{"compound": "reaction Mo(CH2CHCH2)Cp(CO)2* → Mo(CH2CHCH2)(CO)2* + (Cp)* on Mo(110) precovered with 2.9 CH2CHCH2 per nm²", "system": "1.75 nm² surface supercell", "method": "r²SCAN+rVV10//rev-vdW-DF2", "remark": "the same calculation in rev-vdW-DF2 missed its lab check on clean surfaces' barriers; the layer rearranges into a higher form than its reference, and a lower one may exist; an adsorbed state may be short-lived; the search may have missed a lower arrangement of the layer; a lower path may have been missed; only an estimate, as no saddle converged; DFT didn't follow the whole path", "forward barrier Ea,fwd, referenced to the adsorbed reactant [eV]": 3.12}
{"compound": "reaction Ru(EtCp)2* → Ru(cyclo[C(CH2CH2)CHCHCHCH])(EtCp)* + H* on Ru(10-11)", "method": "optB88-vdW//rev-vdW-DF2", "remark": "the same calculation in rev-vdW-DF2 missed its lab check", "forward barrier Ea,fwd, referenced to the adsorbed reactant [eV]": 0.86, "ETS − E(gas-phase reactant) [eV]": -0.74}
{"compound": "CHCHC* → CHC* + CH* on Rh(111) precovered with 4.0 I atoms/nm²", "system": "1.01 nm² surface supercell", "method": "r²SCAN+rVV10//rev-vdW-DF2", "remark": "the same calculation in rev-vdW-DF2 missed its lab check on clean surfaces' barriers; the slab's lower magnetic state isn't used", "forward barrier Ea,fwd, referenced to the adsorbed reactant [eV]": 1.28, "Ea of the reverse step, with the products adsorbed apart as the reference [eV]": 0.99, "change in apparent activation energy relative to the clean surface, both measured from the gas phase [eV]": 0.73}
{"compound": "CCHCHCC(C)O* → CCHCHC* + CCO* on Ir(111)", "method": "optB88-vdW//rev-vdW-DF2", "remark": "the same calculation in rev-vdW-DF2 missed its lab check", "forward barrier Ea,fwd, referenced to the adsorbed reactant [eV]": 0.78}
{"compound": "RuH(PF3)3(ads) → RuH(PF3)2(ads) + PF3(ads) on RuAl(100) with Al termination", "method": "r²SCAN+rVV10//rev-vdW-DF2", "remark": "the same calculation in rev-vdW-DF2 missed its lab check; only an estimate, as no saddle converged", "forward barrier Ea,fwd, referenced to the adsorbed reactant [eV]": 0.85}
{"compound": "SiH3F* → SiH3* + F* on W(110)", "method": "r²SCAN+rVV10//rev-vdW-DF2", "remark": "the same calculation in rev-vdW-DF2 missed its lab check; it probably has a faster way to split", "forward barrier Ea,fwd, referenced to the adsorbed reactant [eV]": 0.73, "ETS − E(gas-phase reactant) [eV]": -2.50}
{"compound": "splitting of adsorbed SiClN(C(CH3)(NCH3))(CH3) into surface-bound SiCl and N,N'-dimethylacetamidinate fragments on the CsCl-type RuSi(110) face terminated by both ruthenium and silicon", "system": "Me-amd: N,N'-dimethylacetamidinate", "method": "rev-vdW-DF2", "remark": "this method missed its lab check", "forward barrier Ea,fwd, referenced to the adsorbed reactant [eV]": 0.46}
{"compound": "CH3N(CH2)CHCHN(CH2)CH2* -> CH3N(CH)CHCHN(CH2)CH2* + H* on δ-Ni2Si(100) with Ni termination, in the b < a < c setting", "method": "r²SCAN+rVV10//rev-vdW-DF2", "remark": "the same calculation in rev-vdW-DF2 missed its lab check", "forward barrier Ea,fwd, referenced to the adsorbed reactant [eV]": 0.86}
{"compound": "reaction cyclo[CCCCHCH]* → CCHCHCC* on Sc/Si-terminated ScSi(010) (axes c < a < b)", "method": "rev-vdW-DF2", "remark": "this method missed its lab check", "forward barrier Ea,fwd, referenced to the adsorbed reactant [eV]": 1.04}
{"compound": "the reaction Al(acac)I2* → AlI2* + acac* on Al/Ir-terminated IrAl(110)", "system": "acac: acetylacetonate", "method": "r²SCAN+rVV10//rev-vdW-DF2", "remark": "the same calculation in rev-vdW-DF2 missed its lab check; the barrier may be far too high, as the path may not begin at the reactant's lowest pose; DFT didn't follow the whole path", "forward barrier Ea,fwd, referenced to the adsorbed reactant [eV]": 1.15, "ETS − E(gas-phase reactant) [eV]": -1.72}
{"compound": "loss of CH2CHCH2* from Ir(CH2CHCH2)* to leave Ir* on the Si-terminated (011) facet of IrSi (axes chosen so that b < a < c)", "method": "optB88-vdW//rev-vdW-DF2", "remark": "the same calculation in rev-vdW-DF2 missed its lab check; the surface itself rearranges; the barrier may be far too high, as the path may not begin at the reactant's lowest pose", "forward barrier Ea,fwd, referenced to the adsorbed reactant [eV]": 1.38}
{"compound": "splitting of WO(OH)* into WO* and OH* on the tetragonal WSi2(112) surface with silicon as the outermost layer", "method": "RPBE//rev-vdW-DF2", "forward barrier Ea,fwd, referenced to the adsorbed reactant [eV]": 0.30}
{"compound": "the reaction Ni(Cp)* → Ni(cyclo[CCHCHCHCH])* + H* on Al/Ni-terminated NiAl(110)", "method": "optB88-vdW//rev-vdW-DF2", "remark": "the same calculation in rev-vdW-DF2 missed its lab check", "forward barrier Ea,fwd, referenced to the adsorbed reactant [eV]": 1.97}
{"compound": "reaction Ti(N(CH3)2)3(Cp)* → Ti(N(CH3)2)2(Cp)* + N(CH3)2* on Al-terminated Al3Ti(110)", "method": "rev-vdW-DF2", "remark": "this method missed its lab check", "forward barrier Ea,fwd, referenced to the adsorbed reactant [eV]": 0.58, "ETS − E(gas-phase reactant) [eV]": -0.53}
{"compound": "the reaction Ti(NH)Cl3* → TiCl3* + NH* on N/Ti-terminated TiN(100)", "method": "optB88-vdW//rev-vdW-DF2", "remark": "the same calculation in rev-vdW-DF2 missed its lab check", "forward barrier Ea,fwd, referenced to the adsorbed reactant [eV]": 2.49}
{"compound": "reaction Ni(iPr-dad)2* → Ni(CH3CH(CH3)NCHCHNC(CH3)CH3)(iPr-dad)* + H* on Ni/Si-terminated NiSi(111) precovered with 13.0 Si per nm²", "system": "1.54 nm² cell, iPr-dad: 1,4-diisopropyl-1,4-diazabutadiene", "method": "rev-vdW-DF2", "remark": "this method missed its lab check on clean surfaces' barriers; the search may have missed a lower arrangement of the layer", "forward barrier Ea,fwd, referenced to the adsorbed reactant [eV]": 0.58, "ETS − E(gas-phase reactant) [eV]": -0.63}
{"compound": "the reaction Ta(CH3O)5* → Ta(CH3O)4* + CH3O* on Si-terminated TaSi2(10-12)", "method": "RPBE//rev-vdW-DF2", "remark": "the reactant is unbound in this method, so this means little", "forward barrier Ea,fwd, referenced to the adsorbed reactant [eV]": 0.03}
{"compound": "reaction AlH(Cp)* → AlH* + (Cp)* on Al-terminated γ-TiAl(110)", "method": "r²SCAN+rVV10//rev-vdW-DF2", "remark": "the same calculation in rev-vdW-DF2 missed its lab check; the slab's lower magnetic state isn't used", "forward barrier Ea,fwd, referenced to the adsorbed reactant [eV]": 0.59}
{"compound": "reaction Al(iPr-amd)(C2H5)2* → Al(C2H5)2* + iPr-amd* on Al-terminated θ-CuAl2(001)", "system": "iPr-amd: N,N'-diisopropylacetamidinate", "method": "rev-vdW-DF2", "remark": "this method missed its lab check; the saddle has no imaginary mode on a rigid slab; DFT didn't follow the whole path", "forward barrier Ea,fwd, referenced to the adsorbed reactant [eV]": 0.72, "ETS − E(gas-phase reactant) [eV]": -0.29}
{"compound": "the reaction SiCl2F2* → SiCl2F* + F* on Si/Ti-terminated C54-TiSi2(131) (axes a < b < c)", "method": "r²SCAN+rVV10//rev-vdW-DF2", "remark": "the same calculation in rev-vdW-DF2 missed its lab check; DFT didn't follow the whole path", "forward barrier Ea,fwd, referenced to the adsorbed reactant [eV]": 0.32, "ETS − E(gas-phase reactant) [eV]": -0.46}
{"compound": "elementary step CHNH2* + * → CHNH* + H* on Al3Ta(110) with Al termination", "method": "optB88-vdW//rev-vdW-DF2", "remark": "the same calculation in rev-vdW-DF2 missed its lab check", "forward barrier Ea,fwd, referenced to the adsorbed reactant [eV]": 1.39}
{"compound": "the reaction AlHCl2* → AlHCl* + Cl* on Ni(111)", "method": "r²SCAN+rVV10//rev-vdW-DF2", "remark": "the same calculation in rev-vdW-DF2 missed its lab check; DFT didn't follow the whole path", "forward barrier Ea,fwd, referenced to the adsorbed reactant [eV]": 0.01, "ETS − E(gas-phase reactant) [eV]": -2.12}
{"compound": "H elimination from cyclo[CH2CH2CHCHCH]* to give CpH* and H* on the Al/Co-terminated (110) facet of CoAl", "method": "RPBE//rev-vdW-DF2", "forward barrier Ea,fwd, referenced to the adsorbed reactant [eV]": 0.52}
{"compound": "CH3C(O)CHCCH2(ads) → CH3CCHCCH2(ads) + O(ads) on Si-terminated PtSi(011) (axes b < a < c)", "method": "RPBE//rev-vdW-DF2", "forward barrier Ea,fwd, referenced to the adsorbed reactant [eV]": 1.56, "ETS − E(gas-phase reactant) [eV]": -0.71}
{"compound": "elementary step SiClI3* + * → SiClI2* + I* on NbSi2(10-12) with Si termination", "method": "optB88-vdW//rev-vdW-DF2", "remark": "the same calculation in rev-vdW-DF2 missed its lab check; the surface itself rearranges", "forward barrier Ea,fwd, referenced to the adsorbed reactant [eV]": 0.06, "ETS − E(gas-phase reactant) [eV]": -0.84}
{"compound": "the reaction CO* → C* + O* on Si-terminated Mo5Si3(110)", "method": "r²SCAN+rVV10//rev-vdW-DF2", "remark": "the same calculation in rev-vdW-DF2 missed its lab check; the surface itself rearranges; a much lower path may exist", "forward barrier Ea,fwd, referenced to the adsorbed reactant [eV]": 2.09, "ETS − E(gas-phase reactant) [eV]": 0.37}
{"compound": "Mo(NH3)(PF3)(ad) → Mo(NH2)(PF3)(ad) + H(ad) on β-Mo2N(001) (Mo/N-terminated)", "method": "RPBE//rev-vdW-DF2", "forward barrier Ea,fwd, referenced to the adsorbed reactant [eV]": 0.82}
{"compound": "Co(CH2CHCH)(CO)3* → Co(CO)3* + CH2CHCH* on Co(0001)", "method": "RPBE//rev-vdW-DF2", "remark": "the saddle is mainly another motion than the bond's breaking", "forward barrier Ea,fwd, referenced to the adsorbed reactant [eV]": 0.07}
{"compound": "the reaction CH3CH2CH3* → CH3CH2CH2* + H* on Cu(111)", "method": "rev-vdW-DF2", "remark": "this method missed its lab check", "forward barrier Ea,fwd, referenced to the adsorbed reactant [eV]": 1.49, "ETS − E(gas-phase reactant) [eV]": 1.19}